First-principles data

The band of the Si-O stretch of OH bonded to Mo and Si (2 modes per cell) at the reacting site after the step O-H* + MoO2Cl2 → O-MoO2Cl* + HCl on (0001) face of 4H-SiC with each surface silicon capped by a single OH group (cell area 1.0 nm²) was studied in DFT (PBEsol) (remark: an idealized termination; the product may have lower forms), where its intensity-weighted band center in the harmonic approximation equals 774 cm^-1.
the gas-phase ligand exchange V(N(CH3)2)4 + Si2H6 → VH(N(CH3)2)3 + CH3N(CH3)SiH2SiH3 was studied in ωB97X-D3(BJ), where its d(V–H) of the new bond in the first product equals 1.66 angstrom, its Mayer bond order of the first product's new vanadium–hydrogen bond equals 0.94, its net atomic charge of V in the first product by Hirshfeld partitioning equals 0.36 e, its Si-N distance (new bond, second product) equals 1.72 angstrom, its Mayer bond order between the newly bonded Si and N atoms in the second product equals 1.12 and its Hirshfeld (stockholder) charge on the reaction-centre Si of the second product equals 0.26 e.